Simulation summary

SbTeSe (C2/m, #12); r2SCAN+rVV10; magnetic moment per atom: 0.00 μB per atom
MgZn2P2 (Fdd2); r2SCAN+rVV10; magnetic moment per atom: 0.00 μB per atom
Ni₃In₂Se₂ shandite; DFT-PBEsol; magnetic moment per atom: 0.00 μB per atom
K2BiIrO6 (Fm-3m); DFT (r2SCAN); magnetic moment per atom: 0.20 μB per atom
CaCoGe (P4/nmm); DFT (r2SCAN); magnetic moment per atom: 0.00 μB per atom
RaPbF₆ (Cmme, #67); DFT (r2SCAN); magnetic moment per atom: 0.00 μB per atom
Ag₂MgGeO₄ (I4̄, #82); DFT (r2SCAN); magnetic moment per atom: 0.00 μB per atom
Os3IrB4 (P-6m2); DFT (r2SCAN); magnetic moment per atom: 0.00 μB per atom